- Rb$_2$CaH$_4$ in I4/mmm, p-type carriers: r2SCAN + spin-orbit coupling Seebeck coefficient S at T = 300 K and doping concentration 1e+18 cm⁻³ 718 μV/K, Seebeck coefficient S at T = 300 K and doping concentration 1e+19 cm⁻³ 520 μV/K, Seebeck coefficient S at T = 300 K and doping concentration 1e+20 cm⁻³ 322 μV/K, Seebeck coefficient S at T = 300 K and doping concentration 1e+21 cm⁻³ 129 μV/K
- La$_2$Te$_2$S in Cmc2$_1$, p-type carriers: HSE06 + spin-orbit coupling Seebeck coefficient S at T = 300 K and doping concentration 1e+18 cm⁻³ 538 μV/K, Seebeck coefficient S at T = 300 K and doping concentration 1e+19 cm⁻³ 343 μV/K, Seebeck coefficient S at T = 300 K and doping concentration 1e+20 cm⁻³ 171 μV/K, Seebeck coefficient S at T = 300 K and doping concentration 1e+21 cm⁻³ 52 μV/K
- CaRh$_2$O$_4$ in Fd-3m, p-type carriers: r2SCAN + spin-orbit coupling (remark: The undoped crystal's own electrons and holes change the coefficient by 10 μV/K or more up to 10¹⁸ per cm³ at 900 K, and the second set's often at heavier doping and lower temperature too. Those values hang on the gap, and on giving electrons and holes the same relaxation time. r2SCAN usually makes a gap too narrow. HSE06 gives these bands a gap of 3.12 eV) Seebeck coefficient S at T = 300 K and doping concentration 1e+18 cm⁻³ 733 μV/K, Seebeck coefficient S at T = 300 K and doping concentration 1e+19 cm⁻³ 535 μV/K, Seebeck coefficient S at T = 300 K and doping concentration 1e+20 cm⁻³ 338 μV/K, Seebeck coefficient S at T = 300 K and doping concentration 1e+21 cm⁻³ 151 μV/K
- PtSeS in P3m1, conduction electrons: r2SCAN + spin-orbit coupling (remark: The undoped crystal's own electrons and holes change the coefficient by 10 μV/K or more up to 10¹⁸ per cm³ at 300 K, up to 10¹⁹ at 600 K and up to 10²⁰ at 900 K, and the second set's often at heavier doping and lower temperature too. Those values hang on the gap, and on giving electrons and holes the same relaxation time. r2SCAN usually makes a gap too narrow. HSE06 gives these bands a gap of 0.58 eV) Seebeck coefficient S at T = 300 K and doping concentration 1e+18 cm⁻³ -505 μV/K, Seebeck coefficient S at T = 300 K and doping concentration 1e+19 cm⁻³ -330 μV/K, Seebeck coefficient S at T = 300 K and doping concentration 1e+20 cm⁻³ -166 μV/K, Seebeck coefficient S at T = 300 K and doping concentration 1e+21 cm⁻³ -87 μV/K
- BaZrWO$_6$ in P-31c, p-type carriers: r2SCAN + spin-orbit coupling Seebeck coefficient S at T = 300 K and doping concentration 1e+18 cm⁻³ 537 μV/K, Seebeck coefficient S at T = 300 K and doping concentration 1e+19 cm⁻³ 341 μV/K, Seebeck coefficient S at T = 300 K and doping concentration 1e+20 cm⁻³ 168 μV/K, Seebeck coefficient S at T = 300 K and doping concentration 1e+21 cm⁻³ 85 μV/K
- Sr$_2$ZnGe$_2$O$_7$ melilite, conduction electrons: r2SCAN + spin-orbit coupling Seebeck coefficient S at T = 300 K and doping concentration 1e+18 cm⁻³ -376 μV/K, Seebeck coefficient S at T = 300 K and doping concentration 1e+19 cm⁻³ -188 μV/K, Seebeck coefficient S at T = 300 K and doping concentration 1e+20 cm⁻³ -56 μV/K
- CaCu$_2$F$_8$ in I422, p-type carriers: r2SCAN + spin-orbit coupling (remark: The undoped crystal's own electrons and holes change the coefficient by 10 μV/K or more up to 10¹⁸ per cm³ at 900 K, and the second set's often at heavier doping and lower temperature too. Those values hang on the gap, and on giving electrons and holes the same relaxation time. r2SCAN usually makes a gap too narrow. HSE06 gives these bands a gap of 3.84 eV; The holes are so heavy that they may hop rather than move in bands, which the calculation assumes) Seebeck coefficient S at T = 300 K and doping concentration 1e+18 cm⁻³ 801 μV/K, Seebeck coefficient S at T = 300 K and doping concentration 1e+19 cm⁻³ 603 μV/K, Seebeck coefficient S at T = 300 K and doping concentration 1e+20 cm⁻³ 405 μV/K, Seebeck coefficient S at T = 300 K and doping concentration 1e+21 cm⁻³ 209 μV/K
- BaLa$_2$O$_4$ in Fd-3m, p-type carriers: r2SCAN + spin-orbit coupling Seebeck coefficient S at T = 300 K and doping concentration 1e+18 cm⁻³ 682 μV/K, Seebeck coefficient S at T = 300 K and doping concentration 1e+19 cm⁻³ 484 μV/K, Seebeck coefficient S at T = 300 K and doping concentration 1e+20 cm⁻³ 296 μV/K, Seebeck coefficient S at T = 300 K and doping concentration 1e+21 cm⁻³ 138 μV/K
- Sr$_3$In$_4$Pb in Cmcm, conduction electrons: r2SCAN + spin-orbit coupling (remark: The undoped crystal's own electrons and holes change the coefficient by 10 μV/K or more up to 10²¹ per cm³ at 300 K, up to 10²¹ at 600 K and up to 10²¹ at 900 K, and the second set's often at heavier doping and lower temperature too. Those values, of which some even have their sign reversed, hang on the overlap, and on giving electrons and holes the same relaxation time. r2SCAN can close a real gap. HSE06 gives these bands no gap) Seebeck coefficient S at T = 300 K and doping concentration 1e+18 cm⁻³ 2 μV/K, Seebeck coefficient S at T = 300 K and doping concentration 1e+19 cm⁻³ 2 μV/K, Seebeck coefficient S at T = 300 K and doping concentration 1e+20 cm⁻³ 0 μV/K, Seebeck coefficient S at T = 300 K and doping concentration 1e+21 cm⁻³ -12 μV/K
- Na$_2$B$_2$O$_4$(OH)$_4$·6H$_2$O in P-1, conduction electrons: r2SCAN + spin-orbit coupling Seebeck coefficient S at T = 300 K and doping concentration 1e+18 cm⁻³ -609 μV/K, Seebeck coefficient S at T = 300 K and doping concentration 1e+19 cm⁻³ -412 μV/K, Seebeck coefficient S at T = 300 K and doping concentration 1e+20 cm⁻³ -221 μV/K, Seebeck coefficient S at T = 300 K and doping concentration 1e+21 cm⁻³ -69 μV/K
- CaAg$_2$O$_4$ in I4$_1$/a, conduction electrons: r2SCAN + spin-orbit coupling (remark: The undoped crystal's own electrons and holes change the coefficient by 10 μV/K or more up to 10¹⁸ per cm³ at 900 K, and the second set's often at heavier doping and lower temperature too. Those values hang on the gap, and on giving electrons and holes the same relaxation time. r2SCAN usually makes a gap too narrow. HSE06 gives these bands a gap of 2.48 eV) Seebeck coefficient S at T = 300 K and doping concentration 1e+18 cm⁻³ -590 μV/K, Seebeck coefficient S at T = 300 K and doping concentration 1e+19 cm⁻³ -393 μV/K, Seebeck coefficient S at T = 300 K and doping concentration 1e+20 cm⁻³ -201 μV/K, Seebeck coefficient S at T = 300 K and doping concentration 1e+21 cm⁻³ -59 μV/K
- Zr$_2$Pd$_2$AlSb in I-42d, p-type carriers: HSE06 + spin-orbit coupling Seebeck coefficient S at T = 300 K and doping concentration 1e+18 cm⁻³ 679 μV/K, Seebeck coefficient S at T = 300 K and doping concentration 1e+19 cm⁻³ 481 μV/K, Seebeck coefficient S at T = 300 K and doping concentration 1e+20 cm⁻³ 287 μV/K, Seebeck coefficient S at T = 300 K and doping concentration 1e+21 cm⁻³ 117 μV/K
- K$_2$PtBr$_4$ in P4/mmm, conduction electrons: r2SCAN + spin-orbit coupling Seebeck coefficient S at T = 300 K and doping concentration 1e+18 cm⁻³ -507 μV/K, Seebeck coefficient S at T = 300 K and doping concentration 1e+19 cm⁻³ -312 μV/K, Seebeck coefficient S at T = 300 K and doping concentration 1e+20 cm⁻³ -137 μV/K, Seebeck coefficient S at T = 300 K and doping concentration 1e+21 cm⁻³ -37 μV/K
- CsSbS$_2$ in P2$_1$/c, p-type carriers: HSE06 + spin-orbit coupling Seebeck coefficient S at T = 300 K and doping concentration 1e+18 cm⁻³ 720 μV/K, Seebeck coefficient S at T = 300 K and doping concentration 1e+19 cm⁻³ 521 μV/K, Seebeck coefficient S at T = 300 K and doping concentration 1e+20 cm⁻³ 325 μV/K, Seebeck coefficient S at T = 300 K and doping concentration 1e+21 cm⁻³ 134 μV/K
- ordered Sr$_{0.5}$Ca$_{1.5}$Sn in Pmc2$_1$, conduction electrons: r2SCAN + spin-orbit coupling (remark: The undoped crystal's own electrons and holes change the coefficient by 10 μV/K or more up to 10¹⁸ per cm³ at 600 K and up to 10¹⁹ at 900 K, and the second set's often at heavier doping and lower temperature too. Those values hang on the gap, and on giving electrons and holes the same relaxation time. r2SCAN usually makes a gap too narrow. HSE06 gives these bands a gap of 0.57 eV) Seebeck coefficient S at T = 300 K and doping concentration 1e+18 cm⁻³ -373 μV/K, Seebeck coefficient S at T = 300 K and doping concentration 1e+19 cm⁻³ -192 μV/K, Seebeck coefficient S at T = 300 K and doping concentration 1e+20 cm⁻³ -99 μV/K, Seebeck coefficient S at T = 300 K and doping concentration 1e+21 cm⁻³ -44 μV/K
- ordered Cd$_{0.5}$Zn$_{0.5}$Te$_{0.5}$Se$_{0.5}$ in R3m, conduction electrons: r2SCAN + spin-orbit coupling Seebeck coefficient S at T = 300 K and doping concentration 1e+18 cm⁻³ -217 μV/K, Seebeck coefficient S at T = 300 K and doping concentration 1e+19 cm⁻³ -74 μV/K, Seebeck coefficient S at T = 300 K and doping concentration 1e+20 cm⁻³ -22 μV/K